Computed values

ordered Mg0.5Hg0.5O [R-3m], at 16 GPa by PBEsol (remark: without LO-TO splitting) -> highest phonon wavenumber at q = 0 (without LO–TO splitting) 745 cm⁻¹
In6N5P [P31m] by r²SCAN (remark: without LO-TO splitting) -> highest phonon wavenumber at q = 0 (without LO–TO splitting) 569 cm⁻¹
InSnTe3 (indium tin telluride) [P-31m] by optPBE-vdW (remark: without LO-TO splitting) -> highest phonon wavenumber at q = 0 (without LO–TO splitting) 189 cm⁻¹
PtTiTe3S [P3m1] by rVV10 (remark: without LO-TO splitting) -> highest phonon wavenumber at q = 0 (without LO–TO splitting) 244 cm⁻¹
MgHf3N4 (magnesium hafnium nitride) [Pm-3m] by HSE06 (remark: without LO-TO splitting) -> highest phonon wavenumber at q = 0 (without LO–TO splitting) 555 cm⁻¹
W2SO5 [P4mm], +1.5% biaxial strain in the (110) plane, other dimensions held by r²SCAN (remark: without LO-TO splitting) -> highest phonon wavenumber at q = 0 (without LO–TO splitting) 1045 cm⁻¹
BaMg2Cu2 intermetallic [I4/mmm] by HSE06 (remark: without LO-TO splitting) -> highest phonon wavenumber at q = 0 (without LO–TO splitting) 222 cm⁻¹
Mg3Nb2O8 (magnesium niobium oxide) [C2/m], -1.5% uniaxial strain along [001] by r²SCAN (remark: without LO-TO splitting) -> highest phonon wavenumber at q = 0 (without LO–TO splitting) 856 cm⁻¹
TiZrBi [I4/mmm] by r²SCAN (remark: without LO-TO splitting) -> highest phonon wavenumber at q = 0 (without LO–TO splitting) 242 cm⁻¹
LaScCu2 intermetallic [P4/mmm], on the lattice of LaScZn2 by BEEF-vdW (remark: without LO-TO splitting) -> highest phonon wavenumber at q = 0 (without LO–TO splitting) 163 cm⁻¹
LaWO4 (lanthanum tungsten oxide) [Cmmm] by PBEsol (remark: without LO-TO splitting) -> highest phonon wavenumber at q = 0 (without LO–TO splitting) 785 cm⁻¹
Ca2MgTe3 (calcium magnesium telluride) [P-3m1] by r²SCAN (remark: without LO-TO splitting) -> highest phonon wavenumber at q = 0 (without LO–TO splitting) 245 cm⁻¹
ordered PbS0.6Te0.4 [I-4m2] by PBEsol (remark: without LO-TO splitting) -> highest phonon wavenumber at q = 0 (without LO–TO splitting) 151 cm⁻¹
YScO4 (yttrium scandium oxide) [Cm], +2% biaxial strain in the (010) plane by PBEsol (remark: without LO-TO splitting) -> highest phonon wavenumber at q = 0 (without LO–TO splitting) 901 cm⁻¹
Cs2BaCd2Se4 [C2/m], +3.6% uniaxial strain along [100] by r²SCAN (remark: without LO-TO splitting) -> highest phonon wavenumber at q = 0 (without LO–TO splitting) 191 cm⁻¹
Be4Zn2S3Se3 [P3m1] by PBEsol (remark: without LO-TO splitting) -> highest phonon wavenumber at q = 0 (without LO–TO splitting) 605 cm⁻¹